Ga7AlAs8 (F-43m), substitutional boron on the arsenic site, site 16e of an ordered alloy, 4 Ga neighbours, ⟨d⟩ = 2.46 Å | r²SCAN | distance from the B atom to its nearest neighbour, Ga (charge 0) 2.05 Å | displacement of the B atom from the lattice site (charge 0) 0.09 Å